surface reaction between RuF5* and SiH3* giving RuF4* and SiH3F* on ruthenium (0001); harmonic transition-state theory on rev-vdW-DF2 (remark: this method missed its lab check on barriers; a lower path, on which other bonds change too, may exist; a reactant or product has no intact minimum; further bonds break past the saddle); log10(k<sub>f</sub>/s⁻¹) at 200 °C, per site at unit coverages 3.0; log10(k<sub>f</sub>/s⁻¹) at 300 °C, per site at unit coverages 4.6; log10(k<sub>f</sub>/s⁻¹) at 400 °C, per site at unit coverages 5.8
reaction Cu(C<sub>2</sub>H<sub>5</sub>)* + H* → Cu* + C<sub>2</sub>H<sub>6</sub>* on Cu(111); harmonic transition-state theory on rev-vdW-DF2 (remark: this method missed its lab check on barriers; the saddle is only one stage's, and another may be higher; DFT didn't follow the whole path); log10(k<sub>f</sub>/s⁻¹) at 200 °C, per site at unit coverages 5.7; log10(k<sub>f</sub>/s⁻¹) at 300 °C, per site at unit coverages 7.0; log10(k<sub>f</sub>/s⁻¹) at 400 °C, per site at unit coverages 7.9; log10 k<sub>b</sub> (s⁻¹ per site, unit coverages) at 300 °C 1.7
reaction W((CH3)3CN)2* → W(CH3C(CH2)(CH3)N)((CH3)3CN)* + H* on Si-terminated tetragonal WSi2(112); harmonic transition-state theory on rev-vdW-DF2 (remark: this method missed its lab check on barriers); log10 k<sub>f</sub>(200 °C) in s⁻¹ -1.8; log10 k<sub>f</sub>(300 °C) in s⁻¹ 0.7; log10 k<sub>f</sub>(400 °C) in s⁻¹ 2.5; log10 k<sub>b</sub> (s⁻¹ per site, unit coverages) at 300 °C -6.3
the reaction Si2H6* → SiH3SiH2* + H* on Mo(110) precovered with 10.7 O per nm², 1.12 nm² cell; harmonic transition-state theory on rev-vdW-DF2 (remark: this method missed its lab check on clean surfaces' barriers; the layer rearranges into a higher form than its reference, and a lower one may exist; an adsorbate has partly split; an adsorbed state may be short-lived; it may split as it lands; the layer has a lower arrangement that the search missed; the barrier may be too low, as DFT didn't follow the whole path); log10 k<sub>f</sub>(200 °C) in s⁻¹ 9.0; log10 k<sub>f</sub>(300 °C) in s⁻¹ 9.8; log10 k<sub>f</sub>(400 °C) in s⁻¹ 10.4
the reaction Al(CH3)3* → Al(CH3)2* + CH3* on Rh(111) precovered with 3.0 CH3 per nm², 1.01 nm² cell; harmonic transition-state theory on RPBE//rev-vdW-DF2 (remark: the layer rearranges into a higher form than its reference, and a lower one may exist; the search may have missed a lower arrangement of the layer; only an estimate, as no saddle converged; may be too fast, as any rise to the separated fragments isn't counted); log10 k<sub>f</sub>(200 °C) in s⁻¹ 13.0; log10 k<sub>f</sub>(300 °C) in s⁻¹ 13.1; log10 k<sub>f</sub>(400 °C) in s⁻¹ 13.1; common logarithm of the reaction probability per surface collision from the gas phase at 300 °C, layer blocking not included 0.0
scission of surface-bound CHNC(CH<sub>3</sub>)NC into surface-bound CH<sub>3</sub>C(N)NC and CH on Ir(111); harmonic transition-state theory on r2SCAN+rVV10//rev-vdW-DF2 (remark: the same calculation in rev-vdW-DF2 missed its lab check on barriers); log10 k<sub>f</sub>(200 °C) in s⁻¹ -2.4; log10 k<sub>f</sub>(300 °C) in s⁻¹ 0.4; log10 k<sub>f</sub>(400 °C) in s⁻¹ 2.4; log10 k<sub>b</sub> (s⁻¹ per site, unit coverages) at 300 °C -0.4
the reaction MoO(NH)(OH)Cl2* → MoO(OH)Cl2* + NH* on Mo/N-terminated β-Mo2N(001); harmonic transition-state theory on r2SCAN+rVV10//rev-vdW-DF2 (remark: the same calculation in rev-vdW-DF2 missed its lab check on barriers; a lower path, on which other bonds change too, may exist; a much lower path may exist); log10 k<sub>f</sub>(200 °C) in s⁻¹ -3.1; log10 k<sub>f</sub>(300 °C) in s⁻¹ -0.1; log10 k<sub>f</sub>(400 °C) in s⁻¹ 2.0; log10 k<sub>b</sub> (s⁻¹ per site, unit coverages) at 300 °C -5.7
step in which adsorbed CH<sub>3</sub>N(C)CH<sub>2</sub>CN(CH<sub>3</sub>)CH<sub>3</sub> and adsorbed O react to give adsorbed CH<sub>3</sub>N(C)CH<sub>2</sub>CN(CH<sub>2</sub>)CH<sub>3</sub> and adsorbed OH on Ni(111); harmonic transition-state theory on RPBE//rev-vdW-DF2; log10(k<sub>f</sub>/s⁻¹) at 200 °C, per site at unit coverages 2.1; log10(k<sub>f</sub>/s⁻¹) at 300 °C, per site at unit coverages 4.1; log10(k<sub>f</sub>/s⁻¹) at 400 °C, per site at unit coverages 5.6; log10 k<sub>b</sub> (s⁻¹ per site, unit coverages) at 300 °C 5.7
reaction Al(C2H5)(MeCp)* → Al(MeCp)* + C2H5* on Al/Sc-terminated Al3Sc(111); harmonic transition-state theory on r2SCAN+rVV10//rev-vdW-DF2 (remark: the same calculation in rev-vdW-DF2 missed its lab check on barriers); log10 k<sub>f</sub>(200 °C) in s⁻¹ 6.4; log10 k<sub>f</sub>(300 °C) in s⁻¹ 7.5; log10 k<sub>f</sub>(400 °C) in s⁻¹ 8.2; log10 k<sub>b</sub> (s⁻¹ per site, unit coverages) at 300 °C 4.6
surface decomposition of NbCl<sub>5</sub>* to NbCl<sub>4</sub>* + Cl* on the Si termination of NbSi<sub>2</sub>(10-12); harmonic transition-state theory on RPBE//rev-vdW-DF2 (remark: the surface itself rearranges; it probably has a faster way to split); log10 k<sub>f</sub>(200 °C) in s⁻¹ 9.7; log10 k<sub>f</sub>(300 °C) in s⁻¹ 10.3; log10 k<sub>f</sub>(400 °C) in s⁻¹ 10.8; log10 k<sub>b</sub> (s⁻¹ per site, unit coverages) at 300 °C 3.9; base-10 logarithm of the reactive sticking coefficient at 300 °C -1.2
surface decomposition of SiClN(CH<sub>3</sub>)<sub>2</sub>* to SiN(CH<sub>3</sub>)<sub>2</sub>* + Cl* on the Si termination of Mo<sub>3</sub>Si(110); harmonic transition-state theory on optB88-vdW//rev-vdW-DF2 (remark: the same calculation in rev-vdW-DF2 missed its lab check on barriers); log10 k<sub>f</sub>(200 °C) in s⁻¹ 8.2; log10 k<sub>f</sub>(300 °C) in s⁻¹ 9.3; log10 k<sub>f</sub>(400 °C) in s⁻¹ 10.0; log10 k<sub>b</sub> (s⁻¹ per site, unit coverages) at 300 °C 12.1
reaction W(Cp)* → W* + (Cp)* on W(110); harmonic transition-state theory on optB88-vdW//rev-vdW-DF2 (remark: the same calculation in rev-vdW-DF2 missed its lab check on barriers; no saddle, and the path may rise further); log10 k<sub>f</sub>(200 °C) in s⁻¹ 9.1; log10 k<sub>f</sub>(300 °C) in s⁻¹ 9.5; log10 k<sub>f</sub>(400 °C) in s⁻¹ 9.8; log10 k<sub>b</sub> (s⁻¹ per site, unit coverages) at 300 °C 10.8
surface decomposition of AlHCl* to AlH* + Cl* on the Al termination of RuAl(100); harmonic transition-state theory on r2SCAN+rVV10//rev-vdW-DF2 (remark: the same calculation in rev-vdW-DF2 missed its lab check on barriers); log10 k<sub>f</sub>(200 °C) in s⁻¹ 6.5; log10 k<sub>f</sub>(300 °C) in s⁻¹ 7.6; log10 k<sub>f</sub>(400 °C) in s⁻¹ 8.3; log10 k<sub>b</sub> (s⁻¹ per site, unit coverages) at 300 °C 9.4
reaction (Cp)* → cyclo[CCHCHCHCH]* + H* on Si-terminated PtSi(011) (axes b < a < c); harmonic transition-state theory on rev-vdW-DF2 (remark: this method missed its lab check on barriers; no saddle, as the path falls straight to the products); log10 k<sub>f</sub>(200 °C) in s⁻¹ 0.4; log10 k<sub>f</sub>(300 °C) in s⁻¹ 2.7; log10 k<sub>f</sub>(400 °C) in s⁻¹ 4.4; log10 k<sub>b</sub> (s⁻¹ per site, unit coverages) at 300 °C 0.5
reaction Al(CH3)(Cp)* → Al(CH3)* + (Cp)* on Al/Ni-terminated NiAl(110); harmonic transition-state theory on optB88-vdW//rev-vdW-DF2 (remark: the same calculation in rev-vdW-DF2 missed its lab check on barriers; the saddle is mainly another motion than the bond's breaking); log10 k<sub>f</sub>(200 °C) in s⁻¹ 8.6; log10 k<sub>f</sub>(300 °C) in s⁻¹ 9.1; log10 k<sub>f</sub>(400 °C) in s⁻¹ 9.5; log10 k<sub>b</sub> (s⁻¹ per site, unit coverages) at 300 °C 9.9
Al(CH<sub>3</sub>)<sub>2</sub>Cl<sub>2</sub>* → Al(CH<sub>3</sub>)Cl<sub>2</sub>* + CH<sub>3</sub>* on Al-terminated Al<sub>3</sub>Ti(110); harmonic transition-state theory on optB88-vdW//rev-vdW-DF2 (remark: the same calculation in rev-vdW-DF2 missed its lab check on barriers); log10 k<sub>f</sub>(200 °C) in s⁻¹ 2.1; log10 k<sub>f</sub>(300 °C) in s⁻¹ 4.1; log10 k<sub>f</sub>(400 °C) in s⁻¹ 5.4; log10 k<sub>b</sub> (s⁻¹ per site, unit coverages) at 300 °C 1.6
Si<sub>3</sub>H<sub>8</sub>* → SiH<sub>3</sub>SiHSiH<sub>3</sub>* + H* on the Si/Ti-terminated C54-TiSi<sub>2</sub>(131) surface (lattice parameters a < b < c); harmonic transition-state theory on optB88-vdW//rev-vdW-DF2 (remark: the same calculation in rev-vdW-DF2 missed its lab check on barriers; it probably has a faster way to split); log10 k<sub>f</sub>(200 °C) in s⁻¹ 12.2; log10 k<sub>f</sub>(300 °C) in s⁻¹ 12.4; log10 k<sub>f</sub>(400 °C) in s⁻¹ 12.6; log10 k<sub>b</sub> (s⁻¹ per site, unit coverages) at 300 °C 6.6; base-10 logarithm of the reactive sticking coefficient at 300 °C 0.0
decomposition CH<sub>3</sub>N(CH<sub>2</sub>)CHCHN(CH<sub>2</sub>)CH<sub>3</sub>* → CH<sub>3</sub>N(CH<sub>2</sub>)CHCHN(CH<sub>2</sub>)CH<sub>2</sub>* + H* over Ni-terminated δ-Ni<sub>2</sub>Si(100), indexed with b < a < c; harmonic transition-state theory on r2SCAN+rVV10//rev-vdW-DF2 (remark: the same calculation in rev-vdW-DF2 missed its lab check on barriers); log10 k<sub>f</sub>(200 °C) in s⁻¹ 2.0; log10 k<sub>f</sub>(300 °C) in s⁻¹ 3.9; log10 k<sub>f</sub>(400 °C) in s⁻¹ 5.3; log10 k<sub>b</sub> (s⁻¹ per site, unit coverages) at 300 °C 7.9
the reaction Ti(N(CH3)2)2N* → Ti(N(CH3)2)2* + N* on N/Ti-terminated TiN(100); harmonic transition-state theory on r2SCAN+rVV10//rev-vdW-DF2 (remark: the same calculation in rev-vdW-DF2 missed its lab check on barriers; the program warned about an electronic state); log10 k<sub>f</sub>(200 °C) in s⁻¹ -21.6; log10 k<sub>f</sub>(300 °C) in s⁻¹ -15.5; log10 k<sub>f</sub>(400 °C) in s⁻¹ -11.2; log10 k<sub>b</sub> (s⁻¹ per site, unit coverages) at 300 °C 10.5